Simulation summary

Task: estimate the SevenNet-0 (machine-learned potential) result for Ta₂SnSe₄ (space group Imm2, #44) ((100)-plane biaxial strain: +1.2%).
Answer: elastic strain energy 1.628 meV per atom and mean in-plane stress (negative in compression) 0.859 GPa

Q: What does GGA-PBEsol give for ScGa₂AlN₄ (space group Pm, #6) ([100], [010] shear strain component = +4.5%)?
A: The elastic strain energy is 5.721 meV per atom and the shearing stress is 3.429 GPa.

Q: What does GGA-PBEsol give for Cd₃ZnS₂Te₂ (space group R3m, #160) ((0001) plane strained biaxially by +1%, remaining dimensions unchanged)?
A: The elastic strain energy is 1.991 meV per atom and the mean in-plane stress (negative in compression) is 1.129 GPa.

Q: What does optB86b-vdW give for W₂SSe₂Te (space group P3m1, #156) ((0001)-plane biaxial strain: +1.6%)?
A: The elastic strain energy is 7.173 meV per atom and the mean in-plane stress (negative in compression) is 3.361 GPa.

Task: estimate the r²SCAN result for In₃Al₄AsBi₆ (space group R3m, #160) (ε_[0001] = -0.8%, uniaxial).
Answer: elastic strain energy 0.498 meV per atom and uniaxial stress (+ tensile, − compressive) -0.589 GPa

Q: What does N12 give for SC16 GaAs (space group Pa-3, #205) (ε_[111] = -3%, uniaxial)?
A: The elastic strain energy is 7.059 meV per atom and the uniaxial stress (+ tensile, − compressive) is -3.485 GPa.

Task: estimate the MACE-MPA-0 (machine-learned potential) result for YSc₂AlN₄ (space group C2/m, #12) ((010)-plane biaxial strain: -1%).
Answer: elastic strain energy 2.991 meV per atom and mean in-plane stress (negative in compression) -4.196 GPa

Q: What does SevenNet-l3i5 (machine-learned potential) give for Ag2Al (space group Cmmm) (-1% uniaxial strain along [010])?
A: The elastic strain energy is 0.213 meV per atom and the uniaxial stress (+ tensile, − compressive) is -0.394 GPa.

Task: estimate the r²SCAN+rVV10 result for hexagonal graphite (C) ([11-20], [0001] shear strain component = +3%).
Answer: elastic strain energy 0.127 meV per atom and shearing stress 0.156 GPa

Q: What does CHGNet 0.3.0 (machine-learned potential) give for Yb₃InC (space group Pm-3m, #221) (ε_[111] = -1%, uniaxial)?
A: The elastic strain energy is 0.341 meV per atom and the uniaxial stress (+ tensile, − compressive) is -0.417 GPa.

Task: estimate the PET-MAD-S 1.6 (machine-learned potential) result for D022 NbPd3 (space group I4/mmm) (+2.4% biaxial strain in the (001) plane, other dimensions held).
Answer: elastic strain energy 20.99 meV per atom and mean in-plane stress (negative in compression) 8.627 GPa

Task: estimate the PET-MAD-S 1.6 (machine-learned potential) result for Cs2Rb2HgSb2 (space group R-3m) (+2% biaxial strain in the (0001) plane, other dimensions held).
Answer: elastic strain energy 2.940 meV per atom and mean in-plane stress (negative in compression) 0.428 GPa

Task: estimate the GGA-PBEsol result for CaInAlSe4 (space group I-4) (+2% biaxial strain in the (100) plane, other dimensions held).
Answer: elastic strain energy 3.510 meV per atom and mean in-plane stress (negative in compression) 1.028 GPa

Q: What does MACE-MPA-0 (machine-learned potential) give for BaZrPd2Sb2 (space group P-3m1) (+3% biaxial strain in the (0001) plane, other dimensions held)?
A: The elastic strain energy is 20.75 meV per atom and the mean in-plane stress (negative in compression) is 4.036 GPa.

Q: What does r²SCAN give for Cu₄Cd₂HfSnS₈ (space group Amm2, #38) (uniaxially strained by +1.6% along [100], zero transverse strain)?
A: The elastic strain energy is 1.719 meV per atom and the uniaxial stress (+ tensile, − compressive) is 1.801 GPa.

Q: What does PET-OMat-S (machine-learned potential) give for MoCr2C (space group Cmcm) (+1.5% uniaxial strain along [100])?
A: The elastic strain energy is 1.925 meV per atom and the uniaxial stress (+ tensile, − compressive) is 3.892 GPa.

Task: estimate the SevenNet-0 (machine-learned potential) result for SiC₂N₄ (space group Pn-3m, #224) ((111)-plane biaxial strain: +2.4%).
Answer: elastic strain energy -8.521 meV per atom and mean in-plane stress (negative in compression) -0.665 GPa

Task: estimate the r²SCAN result for Rb₂K₂AgAuP₂ (space group Pm, #6) ((010)-plane biaxial strain: -1.5%).
Answer: elastic strain energy 2.131 meV per atom and mean in-plane stress (negative in compression) -0.763 GPa

Q: What does PET-OMAD-S (machine-learned potential) give for Zr2Pt2GaBi (space group I-42d) (+2% biaxial strain in the (110) plane, other dimensions held)?
A: The elastic strain energy is 15.31 meV per atom and the mean in-plane stress (negative in compression) is 5.537 GPa.

Q: What does WC give for In₂Al₃PAs₄ (space group Imm2, #44) ((001)-plane biaxial strain: +2%)?
A: The elastic strain energy is 5.629 meV per atom and the mean in-plane stress (negative in compression) is 1.781 GPa.

Q: What does PET-OMat-S (machine-learned potential) give for K2ScInO4 (space group P-6m2) (+1% biaxial strain in the (0001) plane)?
A: The elastic strain energy is 2.090 meV per atom and the mean in-plane stress (negative in compression) is 2.262 GPa.

Task: estimate the PET-OMat-S (machine-learned potential) result for Hf₂MnCo₃ (space group R-3m, #166) ((0001)-plane biaxial strain: -1.5%).
Answer: elastic strain energy 5.853 meV per atom and mean in-plane stress (negative in compression) -4.731 GPa

Task: estimate the rev-vdW-DF2 result for Bi₂Sb₂STe₅ (space group R3m, #160) (ε_[11-20] = -1%, uniaxial).
Answer: elastic strain energy 0.508 meV per atom and uniaxial stress (+ tensile, − compressive) -0.507 GPa

Q: What does GGA-PBEsol give for In₃Ga₂BSb₆ (space group P3m1, #156) ((11-20)-plane biaxial strain: +2%)?
A: The elastic strain energy is 6.333 meV per atom and the mean in-plane stress (negative in compression) is 1.872 GPa.